compound; symmetry; system; theory; result
Cd2BiCl; No. 187; -; DFT (PBE); "theoretical density 5.856 g/cm^3; mean NN distance 2.916 Å; lattice parameter a 5.051 Å; unit cell dimension c 6.023 Å; average distance between Bi and its 4 nearest neighbours 2.940 Å"
Hf2CN; No. 129; 4 + 4 superlattice; DFT (PBE); "theoretical density 13.12 g/cm^3; mean NN distance 2.266 Å; lattice parameter a 3.245 Å; unit cell dimension c 18.42 Å; average distance between N and its 6 nearest neighbours 2.297 Å; average distance between C and its 6 nearest neighbours 2.298 Å"
KGeSb; No. 186; -; r2SCAN meta-GGA; "theoretical density 4.020 g/cm^3; mean NN distance 2.971 Å; lattice parameter a 4.156 Å; unit cell dimension c 12.90 Å; average distance between Ge and its 3 nearest neighbours 2.733 Å"